Computed values

| Formula | Symmetry | System | Method | Surface energy [J/m2] |
|---|---|---|---|---|
| CaNi2F6 | Pbcn | (310) surface | r2SCAN | 0.69 |